Calculated properties

Formula, Space group, Method, Remark, Formation energy referenced to the P4/nmm phases of WO₃ and MoO₃ [meV/atom]
tetragonal MoWO₆, #99, LDA, doubtful: it includes the strain energy of another functional's geometry, 0.454